Relaxed structures from a DFT study of these cases:
- Hf in place of one Ru atom in the top plane of the Al/Ru-terminated RuAl(110) surface
- Hf in place of one Ru atom 2.1 Å below the Al/Ru-terminated RuAl(110) surface
- Hf in place of one Ru atom 4.2 Å below the Al/Ru-terminated RuAl(110) surface

They can include metastable forms, forms that only their symmetry keeps from distorting, and reference structures, such as a clean host or a free molecule. Many lattices were held, and may come from another functional. Learned potentials proposed many of the starting structures, and made any amorphous part.

A slab (36 Al, 1 Hf and 35 Ru atoms), relaxed in rev-vdW-DF2 with the first 24 atoms held:
72
Lattice="8.9748 0 0 -2.9916 8.4615 0 0 0 24.1" pbc="T T F"
Ru 4.487 0 5.5
Al 1.994 0.705 5.5
Ru -0.499 1.41 5.5
Al 5.983 2.115 5.5
Ru 3.49 2.821 5.5
Al 0.997 3.526 5.5
Ru -1.496 4.231 5.5
Al 4.986 4.936 5.5
Ru 2.493 5.641 5.5
Al 0 6.346 5.5
Ru -2.493 7.051 5.5
Al 3.989 7.756 5.5
Al 0 0 7.615
Ru 6.482 0.705 7.615
Al 3.989 1.41 7.615
Ru 1.496 2.115 7.615
Al -0.997 2.821 7.615
Ru 5.485 3.526 7.615
Al 2.992 4.231 7.615
Ru 0.499 4.936 7.615
Al -1.994 5.641 7.615
Ru 4.487 6.346 7.615
Al 1.994 7.051 7.615
Ru -0.499 7.756 7.615
Al 1.995 0.705 9.67
Ru -0.5 1.419 9.729
Al 5.98 2.116 9.715
Ru 3.489 2.827 9.725
Al 0.996 3.539 9.71
Ru 7.476 4.226 9.733
Al 4.986 4.936 9.704
Ru 2.497 5.646 9.732
Al 0.001 6.333 9.71
Ru -2.492 7.045 9.725
Al 3.992 7.756 9.716
Ru 1.498 8.453 9.73
Ru 6.482 0.706 11.819
Al 4.005 1.426 11.847
Ru 1.502 2.081 11.777
Ru 5.478 3.548 11.829
Ru 0.499 4.936 11.843
Ru 4.494 6.324 11.829
Ru -0.505 7.791 11.777
Al 5.966 8.446 11.848
Al 7.968 2.836 11.869
Al 2.979 4.236 11.869
Al -1.981 5.636 11.87
Al 2.004 7.037 11.868
Al 1.039 3.401 13.8
Al -0.04 6.472 13.801
Ru 4.491 0.015 13.942
Al 1.994 0.705 13.937
Ru 8.473 1.396 13.942
Al 5.996 2.131 13.915
Al 3.976 7.741 13.913
Ru 3.502 2.824 13.959
Al 4.986 4.936 13.979
Ru 6.47 7.047 13.959
Ru -1.369 4.283 14.149
Ru 2.368 5.589 14.145
Ru 6.48 0.703 16.038
Al 0.018 0.008 16.073
Al 3.969 1.403 16.073
Ru 1.478 2.248 16.051
Al 7.957 2.605 16.12
Ru 5.588 3.467 16.063
Al 3.236 4.135 16.149
Hf 0.496 4.934 16.063
Ru 4.382 6.407 16.061
Al 2.01 7.263 16.117
Ru -0.483 7.626 16.051
Al 6.733 5.739 16.151

A slab (36 Al, 1 Hf and 35 Ru atoms), relaxed in rev-vdW-DF2 with the first 24 atoms held:
72
Lattice="8.9748 0 0 -2.9916 8.4615 0 0 0 24.1" pbc="T T F"
Ru 4.487 0 5.5
Al 1.994 0.705 5.5
Ru -0.499 1.41 5.5
Al 5.983 2.115 5.5
Ru 3.49 2.821 5.5
Al 0.997 3.526 5.5
Ru -1.496 4.231 5.5
Al 4.986 4.936 5.5
Ru 2.493 5.641 5.5
Al 0 6.346 5.5
Ru -2.493 7.051 5.5
Al 3.989 7.756 5.5
Al 0 0 7.615
Ru 6.482 0.705 7.615
Al 3.989 1.41 7.615
Ru 1.496 2.115 7.615
Al -0.997 2.821 7.615
Ru 5.485 3.526 7.615
Al 2.992 4.231 7.615
Ru 0.499 4.936 7.615
Al -1.994 5.641 7.615
Ru 4.487 6.346 7.615
Al 1.994 7.051 7.615
Ru -0.499 7.756 7.615
Ru 4.481 0.023 9.709
Al 1.984 0.698 9.717
Ru -0.499 1.41 9.718
Al 5.994 2.122 9.716
Ru 3.496 2.797 9.709
Al 0.998 3.532 9.722
Ru -1.496 4.238 9.716
Al 4.979 4.937 9.722
Ru 2.493 5.641 9.717
Al 0.007 6.345 9.722
Ru 6.482 7.044 9.716
Al 3.988 7.75 9.722
Ru 6.478 0.712 11.83
Ru 1.5 2.109 11.83
Al -0.993 2.823 11.828
Ru 5.487 3.523 11.834
Al 3.011 4.174 11.759
Al -1.994 5.641 11.844
Al 1.976 7.107 11.759
Ru -0.5 7.759 11.834
Al 5.979 8.459 11.828
Al 3.989 1.41 11.901
Ru 0.545 4.954 11.896
Ru 4.442 6.328 11.896
Al 2.01 0.701 13.941
Ru -0.498 1.41 13.948
Al 5.968 2.119 13.941
Al 0.939 3.383 13.946
Al 4.048 7.898 13.946
Ru 3.45 2.95 13.996
Ru -1.436 4.22 13.955
Al 5.159 4.872 13.951
Al -0.172 6.409 13.951
Ru 6.423 7.061 13.956
Ru 1.537 8.331 13.996
Hf 2.494 5.641 14.223
Ru 0.692 5.015 15.973
Ru 4.296 6.266 15.972
Ru 6.493 0.774 16.063
Al 3.99 1.41 16.09
Ru 1.487 2.046 16.064
Al -0.932 2.87 16.083
Ru 5.528 3.503 16.075
Al -1.994 5.641 16.053
Ru -0.54 7.778 16.075
Al 5.921 8.412 16.083
Al 3.06 3.987 16.48
Al 1.928 7.295 16.479

A slab (36 Al, 1 Hf and 35 Ru atoms), relaxed in rev-vdW-DF2 with the first 24 atoms held:
72
Lattice="8.9748 0 0 -2.9916 8.4615 0 0 0 24.1" pbc="T T F"
Ru 4.487 0 5.5
Al 1.994 0.705 5.5
Ru -0.499 1.41 5.5
Al 5.983 2.115 5.5
Ru 3.49 2.821 5.5
Al 0.997 3.526 5.5
Ru -1.496 4.231 5.5
Al 4.986 4.936 5.5
Ru 2.493 5.641 5.5
Al 0 6.346 5.5
Ru -2.493 7.051 5.5
Al 3.989 7.756 5.5
Al 0 0 7.615
Ru 6.482 0.705 7.615
Al 3.989 1.41 7.615
Ru 1.496 2.115 7.615
Al -0.997 2.821 7.615
Ru 5.485 3.526 7.615
Al 2.992 4.231 7.615
Ru 0.499 4.936 7.615
Al -1.994 5.641 7.615
Ru 4.487 6.346 7.615
Al 1.994 7.051 7.615
Ru -0.499 7.756 7.615
Al 5.957 2.193 9.61
Al 4.016 7.679 9.61
Al 1.994 0.705 9.728
Ru 3.484 2.829 9.729
Al 0.987 3.521 9.716
Ru -1.499 4.243 9.728
Ru 2.496 5.629 9.729
Al 0.01 6.352 9.717
Ru -2.488 7.043 9.729
Ru 4.558 0.028 9.812
Ru 8.406 1.383 9.812
Al 4.986 4.936 9.76
Hf 6.481 0.705 11.943
Al 3.801 1.47 11.86
Ru 1.445 2.136 11.859
Al -0.929 2.971 11.862
Ru 5.525 3.391 11.883
Al 3.007 4.233 11.867
Ru 0.498 4.936 11.867
Al 6.964 5.639 11.867
Ru 4.445 6.481 11.882
Al 1.924 6.901 11.862
Ru -0.45 7.736 11.859
Al -2.806 8.402 11.86
Ru 4.608 0.048 13.885
Ru 8.353 1.362 13.884
Al 1.993 0.705 13.976
Ru 3.476 2.829 13.988
Al 0.978 3.494 13.996
Ru -1.492 4.253 13.991
Al 4.985 4.936 14.001
Ru 2.488 5.619 13.991
Al 0.017 6.377 13.997
Ru -2.481 7.043 13.987
Al 5.939 2.256 14.193
Al 4.032 7.616 14.193
Ru 6.481 0.705 16.129
Al 3.998 1.424 16.096
Ru 1.494 2.085 16.09
Al -0.99 2.816 16.1
Al 2.956 4.2 16.113
Ru 0.497 4.936 16.077
Al -1.962 5.672 16.113
Al 1.984 7.055 16.1
Ru -0.499 7.787 16.09
Al 5.971 8.447 16.096
Ru 5.478 3.591 16.189
Ru 4.491 6.281 16.189
